Computed values

r2SCAN+rVV10 gives a single Pt adatom on 1.5% biaxially tensile-strained W(110) a nearest-neighbour distance to W at the preferred adsorption site of 2.52 angstrom, a height above the topmost atom of the clean surface at the most stable adsorption site of 1.87 angstrom, a Bader charge in the ground-state adsorption site of -0.83 e and a size of the adatom's Hirshfeld spin moment at its lowest-energy binding site of 0.00 μ_B.
rev-vdW-DF2 predicts that an isolated Pd adatom on the clean (001) surface of tetragonal β-Mo₂N-type W₂N (remark: the surface is metastable, as it has a lower form) has a nearest-neighbour distance to W at the preferred adsorption site of 2.73 angstrom, a height above the topmost atom of the clean surface at the most stable adsorption site of 1.53 angstrom, a Bader charge in the ground-state adsorption site of -0.53 e and a size of the adatom's Hirshfeld spin moment at its lowest-energy binding site of 0.00 μ_B.